Task: estimate the DFT (LDA) result for the (001) surface of IrPTe (P213) (9.0 Å film).
Answer: electron affinity 4.92 eV

Q: What does BLYP give for Zr3Ru2Sn3 (P-62m)?
A: The computed band gap is 0.00 eV.